With r2SCAN meta-GGA, we obtain for Zn4NiPtLa2 [Amm2] a density of states within about 0.2 eV of the Fermi level of 0.437 states/eV per atom. With DFT (PBEsol), we obtain for ZrSrSO6 [P312] ([11-20]–[0001] shear strain: +1.2%) an energy relative to the unstrained cell of 0.228 meV/atom and a shear stress of 0.466 GPa. With r2SCAN+SOC, we obtain for AlAu2MgCa [I-4m2] a density of states within about 0.2 eV of the Fermi level of 0.461 states/eV per atom. With PET-OMat-S (machine-learned potential), we obtain for Sb2S2Te [C2/m] (remark: doubtful: it includes the strain energy of another functional's geometry) an energy relative to the R-3m structure of -9.49 meV/atom. With DFT (PBEsol), we obtain for Tl2NaRhF6 [Fm-3m] a Poisson's ratio (Hill average) of 0.321, a longitudinal speed of sound in a polycrystal of 3.310 km/s, a transverse speed of sound in a polycrystal of 1.701 km/s and an elastic Debye temperature of 229.2 K. With r2SCAN meta-GGA, we obtain for NbTiSr2O6 [I4/m] a formation energy of -3.30 eV/atom. With r2SCAN+rVV10, we obtain for In2B2PSb3 [P3m1] a calculated band gap of 0.00 eV. With PET-OMAD-S (machine-learned potential), we obtain for NbTl3S4 [I-43m] a volume of 27.2 Å³/atom.